Si4O5N2/Si(001) interface, Si dangling bond (backed by three Si, a model of the Pb1 centre) with added O near the interface, 1.1 Å deep in Si, measured from interface 2 by HISS (remark: one site in one model; the site was built around H, so may be tight; a lower structure may be missing; the passivant also bonds to other atoms; a nearby site is lower; a lower state of another sort isn't counted; includes a wider rearrangement of the stack; not checked against measurements) -> oxygen binding energy (positive when bound, relative to the free atom) for a charge-conserving reaction at q = +1 4.69 eV, oxygen binding energy (positive when bound, relative to the free atom) for a charge-conserving reaction at q = 0 4.57 eV, E_bind (isolated O atom reference, E_F = E_VBM(Si), > 0 if bound) 4.69 eV